{"formula": "bare tetragonal SrTiO3(001), SrO-ended", "case": "ordered monolayer of the phosphonic acid C10H6F17O3P (R-PO(OH)2 → RPO3H* + H*, R = 1H,1H,2H,2H-perfluorodecyl, H* on a surface anion), 1.65 molecules per nm², 1 per cell", "xc": "optB88-vdW on rev-vdW-DF2 geometries", "remark": "this kind of calculation missed its lab check; such changes were mostly too negative; protons moved, so the layer isn't quite the equation's product", "change in work function after coating, taken as the vacuum-level step with band bending neglected [eV]": 2.18}
{"formula": "clean β-Ga2O3(010)", "case": "ordered monolayer of the carboxylic acid C9H18O2 (R-COOH → RCOO* + H*, R = octyl, H* on a surface anion), 4.37 molecules per nm², 3 per cell", "xc": "rev-vdW-DF2", "remark": "this kind of calculation missed its lab check; such changes were mostly too negative", "change in work function after coating, taken as the vacuum-level step with band bending neglected [eV]": -1.93}
{"formula": "(110) face of bare tantalum", "case": "ordered monolayer of the thiol C6HF5S (R-SH → RS* + ½ H2, R = pentafluorophenyl), 3.72 molecules per nm², 2 per cell", "xc": "rev-vdW-DF2", "remark": "this kind of calculation missed its lab check; such changes were mostly too negative; a packing with broken molecules is lower, so the layer may not last", "work function change upon coating [eV]": -0.30}
{"formula": "pristine (110) surface of rutile SnO2", "case": "ordered monolayer of the carboxylic acid C8H8O2 (R-COOH → RCOO* + H*, R = benzyl, H* on a surface anion), 3.11 molecules per nm², 2 per cell", "xc": "rev-vdW-DF2", "remark": "this kind of calculation missed its lab check; sensitive to the slab's thickness; such changes were mostly too negative", "change in work function after coating, taken as the vacuum-level step with band bending neglected [eV]": -1.58}